First-principles data

α-quartz SiO2 (P3_221), Ge_Si–K_i, charge 0, spin 1/2, about C1 symmetry, nucleus: K with 8 O at 2.43 to 2.88 Å, part of the defect, 3.09 Å from the atom with the most spin by DFT-HSE06 (remark: this charge is never the stable one; the isotropic part lacks core polarization) -> smallest-magnitude principal value of the ³⁹K hyperfine tensor 0.77 MHz, second-largest-magnitude principal hyperfine constant of ³⁹K 0.78 MHz, largest-magnitude principal value of the ³⁹K hyperfine tensor 1.04 MHz